DFT results

At the r2SCAN meta-GGA level, the point defect C_Al in 2H-AlN (lowest-energy configuration for each charge state) (remark: not checked against measurements) shows a lowest eigenvalue of the elastic dipole tensor in charge state -1, with the Fermi level at the VBM (positive for lattice expansion) of -15.4 eV, an intermediate principal component of the defect elastic dipole in charge state -1, Fermi energy at the valence-band maximum, positive for a defect that expands the host of -9.7 eV and a P1 in the -1 charge state for EF = Ev (elastic dipole principal values ordered P1 ≥ P2 ≥ P3, positive for dilatation of the crystal) of 7.0 eV. At the optB88-vdW//rev-vdW-DF2 level, SiH2CH3* dissociation to SiHCH3* + H* at the (111) surface of nickel (remark: the same calculation in rev-vdW-DF2 missed its lab check) shows a transition-state energy relative to the adsorbed reactant of 0.02 eV. According to HSE06 on r²SCAN geometries, an In atom (neighbours O at 2.12, 2.15, 2.23, 2.23, 2.24 and 2.33 Å; nearest metal Zn at 2.89 Å; 4.93 Å from the defect) at an O vacancy (charge +1; the missing O was bonded to 1 In, 1 Ga and 1 Zn; nearest metals Ga at 1.6 Å, In at 2.3 Å, Zn at 2.6 Å, Ga at 3.4 Å and Zn at 3.5 Å) in non-crystalline In–Ga–Zn oxide with [In]:[Ga]:[Zn] = 2:1:1 (remark: a learned potential made the glass; this form is never the stable one in HSE06) has a s-projected atomic spin population (PAW sphere) of 0.002 electrons, an α minus β p-electron population in the atom's PAW sphere of 0.001 electrons and a net spin of d character in the atom's projector augmented-wave sphere of 0.001 electrons. According to PBE0-D3(BJ)//ωB97X-D3(BJ), the gas-phase dissociative electron attachment e⁻ + Mo(PhEt)(CO)3 → Mo(PhEt)(CO)2⁻ + CO (PhEt: ethylbenzene) (remark: not checked against measurements) has a thermochemical threshold Eth(0 K) of 1.18 eV. According to r²SCAN+rVV10, the band of the Si-H stretch of SiH bonded to Si (one mode per cell) at the reacting site after the step SiH2CH3* → SiH* + CH4(g) (at two bonded surface atoms (Si-SiH2CH3 and Si-H)) on otherwise H-covered Si(110) (1.3 nm² cell) (remark: not checked against measurements; this method's intensities are noisy on Si and Ge, and weak ones by twofold or more; the product may have lower forms) has an IR intensity per cell with the field normal to the surface of 4.8 km/mol. According to HSE06 hybrid DFT, near-interface Ge dangling bond (back bonds: 2 Ge, 1 O) in Al2O3 on Ge(001) (interface 1 (Al2O3 on the upper Ge(001) face), 0.8 Å into the Ge) (remark: one site in one model; one charge is only metastable; this method failed its lab check on Si and SiC) has a vertical transition level relative to the Ge valence band maximum, q = +1 → 0 of 0.05 eV, a reorganization energy in the final charge state, q = +1 → 0 of 0.40 eV and a configuration-coordinate difference ΔQ between the +1 and 0 charge states of 3.9 amu^½ Å. At the r2SCAN meta-GGA level, a Zn atom (bonded to 4 O; 2.80 Å from the defect) at an O vacancy (charge +2; the missing O was bonded to 2 In and 1 Ga; nearest metals Ga at 2.0 Å, In at 2.4 Å, Zn at 2.8 Å, Ga at 2.8 Å and In at 2.8 Å) in amorphous InGaZnO4 of low density (4.75 g/cm³) (remark: not checked against measurements; a learned potential made the glass; includes a lasting rearrangement of the glass; without the cell's charged background, about 0.2 eV higher per unit of positive charge; with the core hole its sign may differ) shows an initial-state ΔBE(Zn 1s) vs. the Zn mean in the defect-free film of 0.18 eV and a Zn 1s binding energy shift without final-state effects, relative to the same atom in the absence of the defect of 0.82 eV. At the PBE0-D3(BJ) level, the gas-phase reaction AsH2(nPr) → AsH + C3H8 (remark: not checked against measurements; the products need a change of spin) shows a Δ‡H at 298 K (one step) of 198.4 kJ mol⁻¹ and a one-step entropy change on activation at 298 K and 1 bar of 4 J/(mol K). At the harmonic transition-state theory on r²SCAN+rVV10//rev-vdW-DF2 level, CNH2* → NH2* + C* on Al/Ir-terminated IrAl(110) (remark: the same calculation in rev-vdW-DF2 missed its lab check on barriers; the surface itself rearranges) shows a decadic logarithm of the forward rate coefficient in s⁻¹ at 200 °C of -5.6, a decadic logarithm of the forward rate coefficient in s⁻¹ at 300 °C of -2.3, a decadic logarithm of the forward rate coefficient in s⁻¹ at 400 °C of 0.0 and a log10 of the site-normalized backward rate constant in s⁻¹ at unit coverages, 300 °C of 5.9. At the transition-state theory on optB88-vdW//r²SCAN+rVV10 level, the reaction MoO2Cl2 → MoOCl2* + O* on bare cubic TaN(100), distorted (1.54 nm² cell, gas at 10 Pa) (remark: r2SCAN+rVV10 missed its lab check on sticking probabilities; a higher saddle may lie on the way; its electronic state is in doubt; other bonds change too; the ideal slab's distortion is peculiar to this cell; the saddle may be that of another motion; with estimated vibrations) shows a log10 of the first-order rate constant for reaction of the adsorbed species, in s⁻¹, at 250 °C of 1.4. At the HSE06 hybrid DFT level, wurtzite AlN with Mg on 16.7% of the cation sites and Zr on 16.7% of the cation sites (stress-free, one quasi-random Al32Mg8Zr8N48 cell) shows an ε⊥^S (static, E ⊥ c) of 9.32 and a κ33 (static, fixed strain) of 12.82. According to r²SCAN+rVV10 with HSE06 band edges, the point defect Re_W in 2H-WSe2 (remark: a charge may not be stable) has a lowest thermodynamically stable charge state of -1 e. At the DFT-LDA level, a (110) superlattice of rock-salt MgO and BeO (1 and 1 cation planes in turn, stress-free, space group P21, pseudocubic axes a ≤ b, single domain at 0 K and fixed strain) (remark: not checked against measurements; the rock-salt cell is probably only metastable; r2SCAN+rVV10 misses the rise in permittivity seen in real (Be,Mg)O films) shows an average static dielectric constant of 7.69, an ε⊥(ω = 0) normal to the layers of 7.73, an εa(0) of 7.28, a b-axis static k value of 8.21 and a static relative permittivity along the c axis of 7.60. According to r²SCAN+rVV10, trimethylamine adsorbed on clean (111) surface of copper (simulation cell cross-section 0.88 nm²) has a molecular ΔE_ads (negative for binding) of -1.04 eV. At the HSE06 hybrid DFT level, the point defect Ni_Al in monoclinic Al3YN4 (space group Cm) (atomically ordered alloy, substitution at the 2a Wyckoff site, 4 neighbouring N atoms, average site–N distance 1.96 Å) shows a Ni–N nearest-neighbour bond length for charge +4 of 1.92 Å, a Δr(Ni) from the lattice site, q = +4 of 1.16 Å, a Ni–N nearest-neighbour bond length for charge +3 of 1.75 Å, a Δr(Ni) from the lattice site, q = +3 of 0.53 Å, a Ni–N nearest-neighbour bond length for charge 0 of 1.93 Å and a Δr(Ni) from the lattice site, q = 0 of 0.02 Å. At the DD-r²SCAN level, C on O's site in beta-Ga2O3 (space group C2/m) (on the O site with 4 Ga neighbours at a mean 2.01 Å, net spin 1 μB at charge -1 and 0 μB at charge -2, in a metastable form at charge -1) (remark: the host also self-traps holes; such values missed their lab check) shows a photon energy of vertical emission on hole capture at charge -2, if radiative of 2.99 eV and a vertical optical transition energy for hole ionization at q = -1 of 5.36 eV. According to r²SCAN on r²SCAN+rVV10 geometries, a Si atom (bonded to 2 F, and to 3 Ru of the surface) of intact adsorbed SiF2 on bare Ru(0001) (coverage 0.99 per nm²) has a Bader atomic charge q(Si) in the electronic ground state of 1.94 e, a Si Bader charge (core-hole state, incl. hole charge) of 1.36 e and a screening electrons gained by the adsorbate with the core hole (Bader count, which overstates charge transfer) of 1.43. At the RPBE-D3//r²SCAN+rVV10 level, AlMe3 adsorbed on GaAs(110), with one OH on each top Ga and one H on each top As (intact molecule, surface coverage 0.74 nm^-2) (remark: not checked against measurements; the surface is metastable, as it has a lower form; at best metastable, as a reacted form is lower in r2SCAN+rVV10) shows an adsorption energy relative to ½ Al2Me6 of -0.93 eV. According to r²SCAN+rVV10, neodymium-doped ZrO2 in the polar Pca2_1 phase, Nd on 6.25% of cation sites with compensating V_O on 1.56% of O sites (no applied stress, random alloy modelled by one Zr30Nd2O63 SQS, single-domain, axis convention: 1 the longest axis, 3 parallel to P on the fluorite-referenced branch) (remark: not checked against measurements) has an elastic modulus C44 of 82 GPa, an elastic modulus C55 of 76 GPa and an elastic modulus C66 of 108 GPa. At the ωB97M-V//PBE0-D3(BJ) level, the gas-phase reaction PMe2Et → PMe2 + Et shows an enthalpy of bond dissociation at 298 K of 301.1 kJ mol⁻¹, a reaction Gibbs free energy at 298 K and 1 bar of 245 kJ mol⁻¹, a reaction Gibbs free energy at 500 K and 1 bar of 207 kJ mol⁻¹ and a reaction Gibbs free energy at 700 K and 1 bar of 169 kJ mol⁻¹. At the r²SCAN+rVV10 level, the reaction Si-O + NH3 → Si-NH2 + H-O of one molecule with one Si-O bond in OSG (SiCOH) with two methyl groups per three Si atoms (modeled as Si27C18O45H54) (host alone without the guest molecule, one representative 1.61 Å bond in a 139° Si–O–Si linkage, with 4 O ligands on the Si to be attacked and 2 Si on the leaving O) (remark: the glass is a bond-switching model) shows a Bader charge on Si at the site of attack of 3.26 e and a Bader charge of the leaving oxygen of -1.64 e. According to r²SCAN+rVV10//rev-vdW-DF2, cyclo[CH(CH2CH3)CH2CH2CH2CH2CH2]* on Mo(111) (remark: the same calculation in rev-vdW-DF2 missed its lab check) has an adsorbate binding energy (negative = attractive) of -0.94 eV and a ΔEf [CH4(g)/H2(g) reference] of 4.76 eV. At the HSE06 hybrid DFT level, wurtzite Al0.67Sc0.33N with Zn on 12.5% of the cation sites and compensating vacancies on 4.17% of the N sites (stress-free, one quasi-random Al26Sc16Zn6N46 cell) shows a c-axis longitudinal speed of sound under open-circuit conditions of 7.96 km s⁻¹. At the DD-RSH-CAM + a hydrogenic model with r²SCAN's band mass level, the point defect Se_As in zincblende InAs (space group F-43m) (remark: spin-orbit coupling matters here, and is left out; this method missed its lab check) shows an ε(0/1+) − Ev of 0.53 eV and an Ec − ε(0/1+) of 0.00 eV. At the HISS level, a substitutional fluorine impurity (F_O) in amorphous In-Ga-Zn-O of composition In:Ga:Zn = 2:1:2 (on a threefold O site with Ga (1.82, 1.85 Å) and Zn (1.98 Å) neighbors in the defect-free host, Fermi energy at the conduction band edge, with respect to ½F2 and ½O2) (remark: a learned potential made the glass; not checked against measurements; one site in one model; includes a lasting rearrangement of the glass) shows an energy of formation for charge state -1 of 0.61 eV. At the RPBE//PBE0-D3(BJ) level, the gas-phase reaction Al(CH3O)Cl2 → Al(CH3O)Cl + Cl (remark: not checked against measurements) shows a 298 K enthalpy of reaction of 447.6 kJ mol⁻¹. According to PBE0-D3(BJ), the gas-phase reaction In(SH)3 → In(SH)2 + SH has a length of the In-S bond to the dissociating ligand before dissociation of 2.378 Å, a Wiberg-Mayer bond order to the leaving group (total) of 1.01, a relaxed force constant of the cleaved bond, before cleavage of 188 N/m, a QTAIM charge of the leaving ligand in the reactant of -0.43 e and a De to unrelaxed fragments of 309 kJ mol⁻¹. At the rev-vdW-DF2 level, Ni(iPr-dad)2 adsorbed on Al/Ni-terminated NiAl(110) precovered with 12.2 Al per nm² (1.64 nm² cell, iPr-dad: 1,4-diisopropyl-1,4-diazabutadiene) shows a shortest C–Al bond length between adsorbate and surface of 2.32 Å, a length of the longest C-C bond within the adsorbed species of 1.53 Å, a maximum Ni–N bond distance in the adsorbate of 1.93 Å and a maximum C–N bond distance in the adsorbate of 1.47 Å. At the r²SCAN + defect scattering theory level, interstitial Al in AuAl (space group P21/m) (cell with β = 92°) (remark: not checked against measurements) shows a direction-averaged residual resistivity per atomic percent in the dilute limit of 8.74 μΩ cm per at.%, a residual resistivity increase per at.% of defects along [100], dilute limit of 10.5 μΩ cm per at.%, a b-axis residual resistivity per atomic percent in the dilute limit of 9.58 μΩ cm per at.% and a residual resistivity increase per at.% of defects along [001], dilute limit of 6.15 μΩ cm per at.%. According to DD-RSH-CAM, P on O's site in monoclinic ZrO2 (space group P21/c) (on the 4e site with 3 Zr + 1 O neighbours at a mean 2.21 Å) has a P–O nearest-neighbour bond length for charge +5 of 1.55 Å, a Δr(P) from the lattice site, q = +5 of 1.30 Å, a P–O nearest-neighbour bond length for charge +3 of 1.62 Å, a Δr(P) from the lattice site, q = +3 of 1.42 Å, a P–O nearest-neighbour bond length for charge +1 of 1.72 Å and a Δr(P) from the lattice site, q = +1 of 1.42 Å. According to scalar-relativistic r²SCAN, an isolated pair of neutral In and Pt atoms (lowest electronic state found, the interaction energy over the bare nuclei's repulsion) (remark: not checked against measurements) has a screening function of the repulsive pair potential at 0.9 Å of 0.00783 and a screening function of the repulsive pair potential at 1 Å of 0.00551. At the HSE06 ΔSCF on r²SCAN geometries level, an O atom (of a hydroxyl; neighbours Zn at 1.92 Å (which has 4 O), Zn at 2.01 Å (4 O), In at 2.45 Å (6 O); H at 0.988 Å; 0.99 Å from the defect) at interstitial H (charge +1; as a hydroxyl; nearest metals Zn at 2.3 Å, Zn at 2.5 Å, Ga at 2.5 Å, In at 2.9 Å and Ga at 3.0 Å) in non-crystalline In–Ga–Zn oxide with [In]:[Ga]:[Zn] = 1:1:2 (remark: a learned potential made the glass; without the cell's charged background, about 0.2 eV higher per unit of positive charge) shows an EB(O 1s) − ⟨EB(O 1s, defect-free film)⟩ of 1.10 eV.